Q: What does HSE06 give for the Hf_Zr–N_O complex in monoclinic zirconia (P21/c, #14) (charge +2, spin 1/2, on the O site with 3 Zr at a mean 2.09 Å, about C1 symmetry, nucleus: Zr with 7 O at 2.03 to 2.29 Å, 3.12 Å from the atom with the most spin) (remark: the isotropic part is numerically unsure by about 3 MHz; the isotropic part lacks core polarization)?
A: The isotropic hyperfine parameter a for zirconium-91 is -17.7 MHz.